DFT results

DFT-LDA predicts that Ta5Nb3C2N2 in Pm (remark: doubtful: it includes the strain energy of another functional's geometry) has an energy of mixing from Nb4CN and Ta4CN in the P21/m structure of -4.298 meV/atom.